Relaxed structures from a DFT study of interstitial N at the threading edge (a-type) dislocation in AlN (P63mc)

They can include metastable forms and reference structures, such as a clean host or a free molecule. Learned potentials proposed many of the starting structures, and made any amorphous part.

The defect in the perfect supercell (Al336N337, charge +2, net moment 1 μB), relaxed in r2SCAN:
673
Lattice="17.088 -18.8346 0 20.1949 18.8346 0 0 0 9.9566" pbc="T T T"
Al 21.793 -14.386 0.008
Al 23.386 -11.659 0
Al 18.639 -8.952 0.002
Al 18.694 -14.698 0.141
Al 16.771 -11.473 0.08
Al 20.499 -11.537 0.161
N 17.088 -17.052 1.891
N 15.532 -14.359 1.891
N 21.756 -14.361 1.904
N 10.865 -11.664 1.883
N 13.97 -11.661 1.879
N 17.089 -11.664 1.899
N 23.31 -11.667 1.897
N 9.314 -8.974 1.882
N 12.418 -8.971 1.883
N 15.524 -8.968 1.881
N 18.642 -8.97 1.895
N 21.751 -8.973 1.895
N 24.857 -8.975 1.894
N 7.763 -6.286 1.882
N 10.868 -6.283 1.883
N 13.973 -6.278 1.884
N 17.084 -6.282 1.887
N 20.195 -6.283 1.892
N 23.303 -6.283 1.89
N 26.409 -6.284 1.887
N 29.516 -6.284 1.885
N 6.212 -3.599 1.885
N 9.317 -3.595 1.884
N 12.423 -3.591 1.883
N 15.532 -3.591 1.884
N 18.641 -3.593 1.886
N 21.748 -3.593 1.886
N 24.856 -3.593 1.885
N 27.962 -3.594 1.884
N 31.068 -3.594 1.884
N 1.553 -0.908 1.891
N 4.662 -0.912 1.89
N 7.767 -0.907 1.887
N 10.873 -0.903 1.885
N 13.98 -0.902 1.883
N 17.088 -0.902 1.883
N 20.195 -0.903 1.883
N 23.301 -0.903 1.883
N 26.408 -0.903 1.883
N 29.515 -0.903 1.883
N 32.621 -0.904 1.885
N 35.728 -0.907 1.888
N 3.112 1.777 1.895
N 6.217 1.782 1.894
N 9.323 1.787 1.889
N 12.429 1.788 1.885
N 15.535 1.788 1.883
N 18.642 1.788 1.882
N 21.748 1.787 1.881
N 24.854 1.787 1.881
N 27.961 1.787 1.882
N 31.067 1.787 1.885
N 34.175 1.786 1.89
N 7.773 4.478 1.895
N 10.878 4.479 1.888
N 13.983 4.479 1.884
N 17.089 4.479 1.882
N 20.194 4.478 1.881
N 23.3 4.478 1.881
N 26.406 4.478 1.881
N 29.512 4.478 1.882
N 32.619 4.479 1.885
N 9.328 7.17 1.891
N 12.432 7.17 1.886
N 15.536 7.17 1.883
N 18.641 7.169 1.881
N 21.746 7.168 1.88
N 24.851 7.168 1.881
N 27.955 7.169 1.881
N 10.876 9.861 1.887
N 13.982 9.86 1.884
N 17.087 9.86 1.882
N 20.193 9.859 1.881
N 23.298 9.858 1.881
N 26.403 9.859 1.881
N 15.534 12.55 1.883
N 18.64 12.549 1.883
N 21.746 12.548 1.883
N 24.852 12.548 1.883
N 17.086 15.239 1.884
N 20.193 15.238 1.885
N 23.3 15.237 1.886
N 18.647 -14.379 1.971
N 20.22 -11.655 1.989
Al 13.959 -15.264 2.481
Al 17.045 -15.286 2.512
Al 20.245 -15.291 2.524
Al 12.4 -12.566 2.477
Al 15.489 -12.58 2.486
Al 18.644 -12.563 2.532
Al 21.804 -12.587 2.531
Al 10.857 -9.869 2.473
Al 13.959 -9.86 2.477
Al 23.316 -9.863 2.491
Al 26.42 -9.868 2.481
Al 17.08 -9.822 2.488
Al 20.201 -9.817 2.521
Al 9.312 -7.181 2.472
Al 12.415 -7.172 2.474
Al 15.523 -7.157 2.478
Al 18.639 -7.155 2.484
Al 21.756 -7.162 2.486
Al 24.862 -7.174 2.481
Al 27.967 -7.179 2.476
Al 4.658 -4.499 2.474
Al 7.766 -4.495 2.474
Al 10.87 -4.487 2.473
Al 13.975 -4.478 2.474
Al 17.085 -4.476 2.476
Al 20.196 -4.477 2.478
Al 23.305 -4.481 2.477
Al 26.41 -4.487 2.475
Al 29.515 -4.491 2.474
Al 3.108 -1.814 2.479
Al 6.22 -1.812 2.478
Al 9.324 -1.803 2.475
Al 12.428 -1.796 2.474
Al 15.535 -1.792 2.473
Al 18.642 -1.792 2.474
Al 21.749 -1.793 2.474
Al 24.855 -1.796 2.473
Al 27.959 -1.8 2.473
Al 31.064 -1.804 2.474
Al 34.168 -1.809 2.476
Al 1.553 0.871 2.488
Al 4.677 0.867 2.487
Al 7.78 0.88 2.48
Al 10.882 0.889 2.476
Al 13.985 0.893 2.473
Al 17.09 0.895 2.472
Al 20.195 0.894 2.472
Al 23.3 0.893 2.471
Al 26.404 0.891 2.472
Al 29.508 0.887 2.473
Al 32.611 0.883 2.476
Al 35.716 0.873 2.483
Al 6.241 3.565 2.49
Al 9.337 3.576 2.481
Al 12.437 3.581 2.475
Al 15.539 3.583 2.472
Al 18.642 3.583 2.471
Al 21.746 3.582 2.47
Al 24.85 3.581 2.47
Al 27.953 3.579 2.471
Al 31.054 3.577 2.474
Al 7.794 6.268 2.489
Al 10.889 6.271 2.479
Al 13.988 6.272 2.474
Al 17.09 6.272 2.471
Al 20.194 6.271 2.47
Al 23.297 6.271 2.47
Al 26.399 6.27 2.471
Al 29.499 6.27 2.472
Al 12.434 8.964 2.475
Al 15.537 8.962 2.473
Al 18.641 8.961 2.471
Al 21.744 8.96 2.471
Al 24.848 8.96 2.471
Al 27.951 8.962 2.471
Al 20.192 11.649 2.472
Al 23.297 11.649 2.472
Al 26.403 11.65 2.472
Al 13.982 11.653 2.474
Al 17.087 11.65 2.472
Al 15.531 14.34 2.473
Al 18.638 14.337 2.474
Al 21.745 14.336 2.475
Al 20.19 17.022 2.479
N 13.976 -15.254 4.38
N 17.07 -15.267 4.393
N 20.215 -15.27 4.402
N 12.413 -12.564 4.373
N 15.503 -12.57 4.365
N 21.77 -12.574 4.409
N 10.867 -9.872 4.372
N 13.974 -9.869 4.374
N 23.299 -9.873 4.39
N 26.409 -9.872 4.38
N 17.078 -9.841 4.367
N 20.195 -9.849 4.401
N 9.317 -7.182 4.371
N 12.423 -7.178 4.372
N 15.528 -7.169 4.375
N 18.639 -7.176 4.383
N 21.748 -7.178 4.385
N 24.854 -7.181 4.38
N 27.961 -7.181 4.376
N 4.659 -4.493 4.373
N 7.767 -4.493 4.373
N 10.873 -4.489 4.372
N 13.978 -4.484 4.372
N 17.086 -4.486 4.375
N 20.194 -4.488 4.377
N 23.301 -4.489 4.376
N 26.407 -4.491 4.375
N 29.514 -4.491 4.373
N 3.106 -1.803 4.378
N 6.217 -1.805 4.376
N 9.322 -1.801 4.374
N 12.428 -1.797 4.373
N 15.534 -1.797 4.372
N 18.641 -1.798 4.373
N 21.747 -1.799 4.373
N 24.854 -1.8 4.373
N 27.96 -1.801 4.372
N 31.067 -1.801 4.373
N 34.173 -1.802 4.375
N 1.552 0.89 4.386
N 4.667 0.882 4.384
N 7.772 0.887 4.379
N 10.877 0.891 4.375
N 13.983 0.892 4.372
N 17.088 0.892 4.371
N 20.194 0.891 4.371
N 23.3 0.89 4.371
N 26.406 0.89 4.371
N 29.513 0.89 4.372
N 32.619 0.89 4.375
N 35.725 0.887 4.382
N 6.22 3.577 4.388
N 9.326 3.579 4.38
N 12.431 3.581 4.374
N 15.536 3.581 4.372
N 18.641 3.581 4.37
N 21.747 3.581 4.37
N 24.852 3.58 4.37
N 27.958 3.58 4.371
N 31.064 3.58 4.373
N 7.775 6.27 4.386
N 10.879 6.271 4.377
N 13.983 6.272 4.373
N 17.088 6.272 4.371
N 20.193 6.271 4.37
N 23.298 6.271 4.369
N 26.403 6.27 4.37
N 29.507 6.27 4.371
N 12.428 8.963 4.375
N 15.534 8.963 4.372
N 18.64 8.962 4.37
N 21.745 8.962 4.37
N 24.851 8.961 4.37
N 27.957 8.962 4.37
N 13.979 11.653 4.373
N 17.086 11.653 4.372
N 20.192 11.653 4.371
N 23.299 11.652 4.371
N 26.405 11.652 4.371
N 15.532 14.343 4.373
N 18.639 14.343 4.373
N 21.746 14.343 4.374
N 20.193 17.033 4.378
N 18.631 -12.559 4.471
Al 18.641 -14.429 4.938
Al 17.007 -11.619 4.901
Al 20.252 -11.632 4.941
Al 17.078 -17.075 4.983
Al 15.512 -14.365 4.979
Al 21.773 -14.372 4.997
Al 10.851 -11.663 4.961
Al 13.942 -11.657 4.964
Al 23.334 -11.659 4.987
Al 9.307 -8.973 4.961
Al 12.407 -8.966 4.962
Al 18.636 -8.951 4.983
Al 21.766 -8.954 4.988
Al 24.868 -8.968 4.972
Al 15.506 -8.947 4.965
Al 7.76 -6.287 4.961
Al 10.863 -6.28 4.962
Al 13.966 -6.268 4.962
Al 17.082 -6.268 4.967
Al 20.197 -6.27 4.971
Al 23.31 -6.273 4.97
Al 26.414 -6.28 4.966
Al 29.518 -6.284 4.963
Al 6.213 -3.603 4.964
Al 9.318 -3.595 4.963
Al 12.422 -3.587 4.962
Al 15.531 -3.584 4.963
Al 18.641 -3.583 4.964
Al 21.75 -3.586 4.965
Al 24.858 -3.588 4.964
Al 27.962 -3.593 4.963
Al 31.067 -3.596 4.963
Al 1.552 -0.92 4.97
Al 4.665 -0.922 4.968
Al 7.772 -0.911 4.966
Al 10.876 -0.903 4.963
Al 13.982 -0.899 4.962
Al 17.088 -0.897 4.962
Al 20.195 -0.898 4.962
Al 23.302 -0.899 4.962
Al 26.407 -0.902 4.962
Al 29.511 -0.905 4.962
Al 32.616 -0.909 4.964
Al 35.723 -0.918 4.967
Al 3.117 1.752 4.983
Al 6.226 1.774 4.973
Al 9.33 1.783 4.968
Al 12.433 1.788 4.963
Al 15.538 1.79 4.961
Al 18.642 1.791 4.96
Al 21.747 1.79 4.96
Al 24.852 1.788 4.96
Al 27.956 1.786 4.961
Al 31.059 1.783 4.963
Al 34.164 1.778 4.968
Al 7.785 4.473 4.974
Al 10.886 4.478 4.967
Al 13.987 4.479 4.963
Al 17.09 4.479 4.96
Al 20.194 4.479 4.96
Al 23.298 4.478 4.959
Al 26.401 4.477 4.96
Al 29.503 4.476 4.961
Al 32.605 4.474 4.965
Al 9.339 7.172 4.97
Al 12.437 7.17 4.965
Al 15.539 7.169 4.962
Al 18.642 7.168 4.96
Al 21.745 7.168 4.959
Al 24.848 7.168 4.959
Al 27.949 7.168 4.96
Al 10.882 9.863 4.966
Al 13.985 9.86 4.963
Al 17.088 9.858 4.961
Al 20.192 9.857 4.96
Al 23.297 9.856 4.96
Al 26.4 9.858 4.96
Al 15.534 12.548 4.962
Al 18.639 12.545 4.962
Al 21.745 12.544 4.962
Al 24.85 12.545 4.962
Al 17.084 15.234 4.963
Al 20.192 15.231 4.965
Al 23.3 15.23 4.965
N 17.01 -11.62 6.788
N 17.088 -17.048 6.883
N 15.538 -14.351 6.882
N 18.644 -14.378 6.851
N 21.751 -14.36 6.894
Al 18.59 -12.544 6.941
N 10.859 -11.663 6.859
N 13.956 -11.659 6.863
N 20.202 -11.663 6.857
N 23.307 -11.665 6.884
N 9.312 -8.974 6.86
N 12.414 -8.969 6.862
N 15.514 -8.957 6.864
N 18.636 -8.98 6.886
N 21.745 -8.978 6.888
N 24.856 -8.975 6.873
N 7.762 -6.286 6.86
N 10.866 -6.281 6.861
N 13.97 -6.274 6.86
N 17.085 -6.282 6.867
N 20.192 -6.285 6.87
N 23.302 -6.284 6.869
N 26.409 -6.284 6.866
N 29.515 -6.284 6.863
N 6.212 -3.599 6.863
N 9.317 -3.594 6.862
N 12.422 -3.589 6.861
N 15.532 -3.591 6.862
N 18.641 -3.592 6.864
N 21.748 -3.594 6.864
N 24.855 -3.594 6.863
N 27.962 -3.594 6.862
N 31.068 -3.594 6.862
N 1.552 -0.908 6.87
N 4.661 -0.912 6.866
N 7.767 -0.906 6.865
N 10.873 -0.902 6.863
N 13.98 -0.902 6.862
N 17.088 -0.902 6.861
N 20.195 -0.903 6.861
N 23.301 -0.903 6.861
N 26.408 -0.903 6.861
N 29.514 -0.904 6.862
N 32.621 -0.903 6.864
N 35.728 -0.906 6.866
N 3.11 1.776 6.878
N 6.217 1.784 6.872
N 9.322 1.787 6.867
N 12.429 1.788 6.863
N 15.535 1.788 6.861
N 18.642 1.788 6.86
N 21.748 1.787 6.86
N 24.854 1.787 6.86
N 27.96 1.787 6.86
N 31.067 1.787 6.863
N 34.175 1.789 6.868
N 7.771 4.476 6.873
N 10.877 4.479 6.866
N 13.983 4.479 6.862
N 17.089 4.479 6.86
N 20.194 4.478 6.859
N 23.3 4.478 6.859
N 26.406 4.477 6.859
N 29.512 4.478 6.861
N 32.62 4.478 6.865
N 9.326 7.17 6.869
N 12.431 7.17 6.864
N 15.536 7.169 6.861
N 18.641 7.169 6.859
N 21.746 7.168 6.859
N 24.85 7.168 6.859
N 27.954 7.169 6.859
N 10.875 9.86 6.866
N 13.981 9.86 6.862
N 17.087 9.859 6.86
N 20.193 9.859 6.86
N 23.298 9.859 6.859
N 26.403 9.859 6.859
N 15.534 12.55 6.861
N 18.64 12.549 6.861
N 21.745 12.549 6.861
N 24.851 12.548 6.861
N 17.086 15.239 6.863
N 20.193 15.238 6.864
N 23.3 15.237 6.864
Al 12.395 -12.565 7.447
Al 15.49 -12.556 7.435
Al 10.855 -9.869 7.449
Al 13.955 -9.858 7.447
Al 17.059 -9.835 7.438
Al 9.311 -7.18 7.45
Al 12.414 -7.17 7.45
Al 15.519 -7.152 7.448
Al 20.195 0.894 7.45
Al 23.3 0.893 7.45
Al 26.404 0.891 7.45
Al 18.642 3.583 7.449
Al 21.746 3.582 7.449
Al 24.85 3.581 7.449
Al 27.953 3.579 7.449
Al 17.09 6.272 7.45
Al 20.193 6.271 7.449
Al 23.296 6.271 7.448
Al 26.398 6.27 7.449
Al 29.496 6.27 7.449
Al 18.64 8.961 7.449
Al 21.744 8.96 7.449
Al 24.848 8.96 7.449
Al 27.95 8.962 7.449
Al 23.297 11.649 7.45
Al 26.402 11.65 7.45
Al 13.964 -15.261 7.458
Al 17.082 -15.263 7.463
Al 20.212 -15.278 7.456
Al 21.768 -12.568 7.458
Al 20.195 -9.865 7.467
Al 23.315 -9.865 7.466
Al 26.419 -9.869 7.458
Al 18.639 -7.163 7.461
Al 21.752 -7.165 7.459
Al 24.861 -7.174 7.458
Al 27.966 -7.179 7.454
Al 4.658 -4.498 7.452
Al 7.765 -4.495 7.451
Al 10.869 -4.487 7.451
Al 13.974 -4.476 7.451
Al 17.086 -4.476 7.453
Al 20.195 -4.479 7.455
Al 23.304 -4.482 7.454
Al 26.41 -4.487 7.453
Al 29.515 -4.491 7.452
Al 3.108 -1.813 7.456
Al 6.22 -1.812 7.454
Al 9.324 -1.803 7.453
Al 12.428 -1.795 7.451
Al 15.535 -1.792 7.451
Al 18.642 -1.792 7.452
Al 21.748 -1.794 7.452
Al 24.855 -1.797 7.451
Al 27.959 -1.8 7.451
Al 31.064 -1.803 7.452
Al 34.169 -1.809 7.453
Al 1.553 0.872 7.462
Al 4.676 0.869 7.457
Al 7.78 0.881 7.457
Al 10.882 0.89 7.454
Al 13.985 0.893 7.451
Al 17.09 0.895 7.45
Al 29.508 0.887 7.451
Al 32.612 0.884 7.454
Al 35.717 0.877 7.455
Al 6.236 3.568 7.467
Al 9.336 3.576 7.458
Al 12.437 3.581 7.453
Al 15.539 3.583 7.451
Al 31.055 3.576 7.452
Al 7.79 6.268 7.459
Al 10.888 6.271 7.455
Al 13.988 6.272 7.452
Al 12.434 8.964 7.453
Al 15.537 8.962 7.451
Al 20.192 11.649 7.45
Al 13.982 11.653 7.452
Al 17.087 11.65 7.451
Al 15.531 14.34 7.451
Al 18.637 14.337 7.452
Al 21.745 14.336 7.452
Al 20.19 17.023 7.455
N 18.226 -12.37 9.009
N 12.394 -12.57 9.347
N 9.317 -7.182 9.35
N 15.521 -7.145 9.348
N 17.089 0.892 9.35
N 20.194 0.891 9.349
N 23.3 0.891 9.349
N 26.406 0.89 9.349
N 15.537 3.582 9.35
N 18.642 3.581 9.348
N 21.747 3.581 9.348
N 24.852 3.58 9.348
N 27.957 3.579 9.349
N 17.089 6.272 9.349
N 20.193 6.271 9.348
N 23.298 6.271 9.348
N 26.401 6.27 9.348
N 29.501 6.269 9.348
N 18.64 8.962 9.349
N 21.745 8.962 9.348
N 24.851 8.961 9.348
N 27.956 8.961 9.349
N 20.192 11.652 9.35
N 23.299 11.652 9.35
N 26.405 11.652 9.349
N 13.982 -15.253 9.358
N 17.101 -15.261 9.377
N 20.247 -15.322 9.364
N 15.471 -12.556 9.351
N 21.812 -12.575 9.369
N 10.864 -9.872 9.35
N 13.967 -9.864 9.353
N 20.2 -9.882 9.382
N 23.304 -9.873 9.37
N 26.411 -9.873 9.359
N 17.048 -9.81 9.352
N 12.422 -7.175 9.351
N 18.641 -7.18 9.361
N 21.748 -7.168 9.358
N 24.854 -7.18 9.358
N 27.961 -7.181 9.354
N 4.659 -4.494 9.352
N 7.768 -4.495 9.351
N 10.873 -4.489 9.35
N 13.976 -4.477 9.35
N 17.088 -4.484 9.353
N 20.193 -4.487 9.355
N 23.301 -4.487 9.354
N 26.407 -4.49 9.353
N 29.514 -4.491 9.351
N 3.108 -1.805 9.357
N 6.222 -1.812 9.354
N 9.324 -1.802 9.352
N 12.428 -1.796 9.351
N 15.535 -1.796 9.35
N 18.641 -1.797 9.351
N 21.747 -1.798 9.351
N 24.854 -1.799 9.351
N 27.96 -1.801 9.351
N 31.066 -1.801 9.351
N 34.171 -1.804 9.353
N 1.555 0.884 9.367
N 4.688 0.861 9.356
N 7.779 0.883 9.357
N 10.88 0.89 9.353
N 13.984 0.892 9.351
N 29.512 0.889 9.35
N 32.618 0.89 9.353
N 35.717 0.881 9.355
N 6.234 3.569 9.366
N 9.332 3.576 9.357
N 12.433 3.58 9.352
N 31.064 3.578 9.351
N 7.798 6.262 9.359
N 10.886 6.27 9.355
N 13.985 6.272 9.351
N 12.429 8.963 9.353
N 15.534 8.963 9.35
N 13.979 11.653 9.351
N 17.086 11.653 9.35
N 15.531 14.343 9.351
N 18.638 14.343 9.351
N 21.746 14.342 9.352
N 20.191 17.032 9.356
N 19.101 -12.831 9.694
Al 17.065 -17.1 9.949
Al 10.839 -11.664 9.941
Al 13.89 -11.65 9.943
Al 9.304 -8.973 9.939
Al 12.398 -8.96 9.942
Al 15.475 -8.901 9.943
Al 7.76 -6.288 9.94
Al 10.862 -6.278 9.94
Al 13.96 -6.256 9.942
Al 17.084 -6.263 9.944
Al 20.196 -6.266 9.949
Al 23.312 -6.268 9.947
Al 26.415 -6.279 9.944
Al 29.518 -6.283 9.942
Al 6.215 -3.607 9.942
Al 9.318 -3.596 9.941
Al 12.421 -3.584 9.941
Al 15.531 -3.582 9.941
Al 18.642 -3.581 9.943
Al 21.75 -3.584 9.943
Al 24.858 -3.587 9.942
Al 27.962 -3.592 9.941
Al 31.067 -3.596 9.941
Al 1.551 -0.929 9.95
Al 4.674 -0.936 9.948
Al 7.775 -0.914 9.944
Al 10.877 -0.903 9.942
Al 13.982 -0.898 9.94
Al 17.089 -0.896 9.94
Al 20.196 -0.897 9.94
Al 23.302 -0.899 9.94
Al 26.407 -0.902 9.94
Al 29.511 -0.906 9.94
Al 32.615 -0.91 9.942
Al 35.719 -0.923 9.945
Al 9.334 1.781 9.946
Al 12.435 1.788 9.942
Al 15.538 1.79 9.94
Al 18.643 1.791 9.939
Al 21.747 1.79 9.938
Al 24.852 1.788 9.938
Al 27.955 1.786 9.939
Al 31.058 1.782 9.942
Al 34.161 1.777 9.947
Al 10.89 4.476 9.945
Al 13.989 4.479 9.941
Al 17.091 4.479 9.939
Al 20.194 4.479 9.938
Al 23.298 4.478 9.938
Al 26.401 4.477 9.938
Al 29.502 4.475 9.939
Al 32.603 4.47 9.943
Al 9.352 7.172 9.949
Al 12.441 7.17 9.943
Al 15.54 7.169 9.94
Al 18.642 7.168 9.938
Al 21.745 7.168 9.938
Al 24.847 7.167 9.938
Al 27.945 7.168 9.939
Al 10.884 9.864 9.945
Al 13.985 9.86 9.941
Al 17.088 9.858 9.939
Al 20.192 9.857 9.938
Al 23.296 9.856 9.938
Al 26.399 9.858 9.938
Al 15.534 12.547 9.94
Al 18.639 12.545 9.94
Al 21.745 12.544 9.94
Al 24.85 12.544 9.94
Al 17.083 15.232 9.941
Al 20.191 15.229 9.943
Al 23.3 15.227 9.943
Al 15.519 -14.367 9.955
Al 24.874 -8.964 9.952
Al 21.778 -8.931 9.953
Al 3.146 1.702 9.953
Al 6.236 1.767 9.951
Al 7.796 4.468 9.953
